Crystal	Symmetry	Case	Theory	Remark	Result
tetragonal BaMg2Sn2 (100) surface	P4/nmm, no. 129	film thickness 7.3 Å	PBEsol	-	work function 3.6 eV
hexagonal Mo3Ru2Ni (11-20) surface	P-6m2, no. 187	film thickness 4.1 Å	PBEsol	-	surface energy 2.9 J/m2
tetragonal Ta5WPt2	P-4m2, no. 115	-	PBEsol	-	energy of formation -0.4 eV/atom
cubic MnCoPtGa (110) surface	F-43m, no. 216	film thickness 8.4 Å	HSEsol	doubtful: it includes the strain energy of another functional's geometry	surface energy 1.9 J/m2
triclinic Mg4Sc4Sn4PN11	P1, no. 1	distant dopant pair	SCAN+rVV10	doubtful: it includes the strain energy of another functional's geometry	interaction energy of the pair (negative for attraction) -0.709 eV
tetragonal In4AlPAs4	I-4m2, no. 119	Si replacing As (next to 2 Al and 2 In), substitution level 1/12	PBEsol	doubtful: it relaxed to a cell whose proportions differ from the given one's by over 8%	substitution energy 1.7 eV
monoclinic Sn2Ge5C	Pm, no. 6	neutral Ge vacancy (site 4 of 5), relative to the pure elements, supercell of 32 atoms	PBEsol	doubtful: a label or description may not fit the structure that was computed	defect formation energy 0.1 eV
tetragonal Mg3WPt12	P4/mmm, no. 123	Sn replacing Mg (site 1 of 2), substitution level 1/6	LDA	-	density of states within about 0.4 eV of the Fermi level 0.640 states/eV per atom
hexagonal Zr3IrNi2Zn3	P-62m, no. 189	-	PBEsol	-	density of states within about 0.2 eV of the Fermi level 0.727 states/eV per atom; shear modulus (Hill average) 53.63 GPa; Young's modulus (Hill average) 144.1 GPa; elastic constant C11 243.5 GPa; elastic constant C12 124.5 GPa; elastic constant C13 131.1 GPa
monoclinic Mg3Cd3S2Se4	Cm, no. 8	Sb replacing Se (site 2 of 4), substitution level 1/12	r2SCAN	-	net spin moment of the cell 1 μB; largest spin moment on one atom 0.314 μB
orthorhombic Mn6Co5Pt	Immm, no. 71	-	SevenNet-0 (machine-learned potential)	without LO-TO splitting	top optical phonon 257 cm-1
Mg2Sc6O	Fm-3m	(111) surface, 20.8 Å film	r2SCAN	-	work function 3.9 eV